First-principles data

HSE06 ΔSCF on r2SCAN+rVV10 geometries run on α-cristobalite SiO2(101) with 4.9 single silanols per nm², surface O atom (bonded to H and Si, and to Al of the adsorbate; donating an H bond to O; 0.2 Å below the adsorbate-free surface's top heavy atom) beside intact adsorbed Al2Me6, coverage 0.61 per nm² (remark: its lab check passed, but had no case like this; partly dissociated, with a bond stretched by over 18%) finished: oxygen 1s ionisation energy referred to the adsorbate-free surface's vacuum level after calibration against a single measured line = 539.45 eV, O 1s binding energy shift relative to the substrate peak = 1.50 eV